Within DD-PBE0 on HSE06 geometries, Si on Al's site next to Si on Al's site in θ-Al2O3 [C2/m] (charge -1, spin 1/2, on the Al site with 4 O at a mean 1.77 Å and the Al site with 6 O at a mean 1.93 Å, about Cs symmetry) (remark: this charge is never the stable one) is found to have a total spin population on the Al atoms of 0.34 electrons, a total spin population on the O atoms of 0.37 electrons and a total spin population on the Si atoms of 0.29 electrons.

Mg on Al's site next to S on N's site in wurtzite AlN [P63mc] (charge +1, spin 1/2, about Cs symmetry) was studied in HSE06 hybrid DFT, where its total spin population on the Al atoms equals 0.00 electrons, its total spin population on the Mg atoms equals 0.03 electrons, its total spin population on the N atoms equals 0.92 electrons and its total spin population on the S atoms equals 0.05 electrons.